First-principles data

GGA-PBEsol run on Ge2SSe3Sn2 (#160), ε_[11-20] = -0.75%, uniaxial (remark: doubtful: it relaxed to a cell whose proportions differ from the given one's by over 8%) finished: lowest zone-center optical phonon frequency (negative if imaginary) = 25.46 cm^-1
GGA-PBEsol run on Al4As3GaN2 (#160), biaxially strained by -0.75% in the (0001) plane finished: lowest zone-center optical phonon frequency (negative if imaginary) = 44.75 cm^-1
GGA-PBEsol run on AlBP2 (R3m), +2% uniaxial strain along [0001], other dimensions held finished: lowest zone-center optical phonon frequency (negative if imaginary) = 136.1 cm^-1
GFN1-xTB (tight binding) run on S3Ti (#63) (remark: doubtful: it relaxed to a cell whose proportions differ from the given one's by over 8%) finished: lowest zone-center optical phonon frequency (negative if imaginary) = 98.97 cm^-1
HSE06 run on AsNa3Sb2Sr3 (#189), lattice fixed to that of Na3Ba3AsSb2 finished: lowest zone-center optical phonon frequency (negative if imaginary) = 63.40 cm^-1
GGA-PBEsol run on CdPbS2Sn4Te4 (#8) finished: lowest zone-center optical phonon frequency (negative if imaginary) = 30.58 cm^-1
PET-OMat-S+D3(BJ) (machine-learned potential) run on BiInS6Sb2 (#8), at p = 2 GPa finished: lowest zone-center optical phonon frequency (negative if imaginary) = 53.66 cm^-1
r²SCAN run on MoO4Zn (#88), at p = 12 GPa finished: lowest zone-center optical phonon frequency (negative if imaginary) = -26.28 cm^-1
HISS run on Ni3W (#194) finished: lowest zone-center optical phonon frequency (negative if imaginary) = 101.3 cm^-1
GGA-PBEsol run on AuInSn (#186) finished: lowest zone-center optical phonon frequency (negative if imaginary) = 34.30 cm^-1, phonon resistivity ρph perpendicular to c at T = 300 K = 18.64 micro-ohm cm, phonon-limited resistivity along the c axis at 300 K = 26.31 micro-ohm cm, electron-phonon coupling constant λ = 0.865, electron mean free path λ (300 K) = 5.204 nm
GGA-PBEsol run on Pb5S4Te (#119) finished: lowest zone-center optical phonon frequency (negative if imaginary) = -28.72 cm^-1
r²SCAN run on MgZnGa (F-43m) finished: lowest zone-center optical phonon frequency (negative if imaginary) = 154.9 cm^-1, electron-phonon coupling constant λ = 0.389, electron mean free path λ (300 K) = 14.72 nm